LaCu₂Zn₂ in #139, +3% biaxial strain in the (110) plane by r2SCAN → lattice constant a 4.085 Å, lattice constant c 10.99 Å, density 7.204 g/cm³, mean distance to the nearest neighbour 2.629 Å, shortest distance from Zn to its first shell of neighbours 2.524 Å, longest distance from Zn to its first shell of neighbours 2.524 Å
tungsten trioxide in #204 by r2SCAN → lattice constant a 7.474 Å, density 7.377 g/cm³, mean distance to the nearest neighbour 1.900 Å; vs measured: WO3 (P21/c): density = 7.27 g/cm³ (X-ray density)
HfTaGaC in P-3m1, -0.5% biaxial strain in the (11-20) plane by r2SCAN → lattice constant a 3.185 Å, lattice constant c 13.64 Å, density 12.18 g/cm³, mean distance to the nearest neighbour 2.363 Å, shortest distance from Hf to its first shell of neighbours 2.232 Å, longest distance from Hf to its first shell of neighbours 2.239 Å
YScTe in #129 by r2SCAN → lattice constant a 4.245 Å, lattice constant c 8.355 Å, density 5.769 g/cm³, mean distance to the nearest neighbour 3.051 Å
Pt₃Pd₃Ge₂Si in #174 by r2SCAN → lattice constant a 6.509 Å, lattice constant c 3.701 Å, density 13.18 g/cm³, mean distance to the nearest neighbour 2.481 Å
Cs₃SO₄F in #215 by HSE06 → lattice constant a 5.967 Å, density 4.015 g/cm³, mean distance to the nearest neighbour 2.145 Å
Sn2Te2Se in C2/m by r²SCAN+rVV10 → lattice constant a 7.217 Å, lattice constant b 4.167 Å, lattice constant c 10.20 Å, density 6.370 g/cm³, mean distance to the nearest neighbour 2.941 Å, mean distance from Se to its 6 nearest neighbours 2.978 Å
1T-silicon ditelluride in #164 by r²SCAN+rVV10 → lattice constant a 3.784 Å, lattice constant c 6.762 Å, density 5.610 g/cm³, mean distance to the nearest neighbour 2.714 Å, shortest distance from Si to its first shell of neighbours 2.714 Å, longest distance from Si to its first shell of neighbours 2.714 Å; vs measured: SiTe2 (CdI2 type, P-3m1): density = 4.39 g/cm³ (pycnometry)